Simulation summary

compound & space group & case & functional & remark & result \\
\hline
Ag2 Br1 Cl2 Li1 & #156 & +3% biaxial strain in the (0001) plane, other dimensions held & GGA-PBEsol & - & energy relative to the unstrained cell 8.903 meV/atom; mean in-plane stress, positive in tension 2.346 GPa \\
WTiSi2 & P-6m2 & - & GGA-PBEsol & without LO-TO splitting & highest zone-center phonon 424 cm⁻¹ \\
Al1 Ce2 O6 Ti1 & #123 & - & GGA-PBE & doubtful: it includes the strain energy of another functional's geometry & formation energy -3.12 eV per atom \\
cubic rubidium trifluorocadmate & #221 & - & BLYP & - & formation energy -2.62 eV per atom \\